ordered Cs0.5Rb0.5TlBr2 (space group P2/m, No. 10) by r2SCAN+rVV10 => energy spacing of the two uppermost valence bands 0.28 eV
K2TlUBr8 (space group P2/m, No. 10) by r2SCAN+U => ΔE to next VB (same spin) 0.17 eV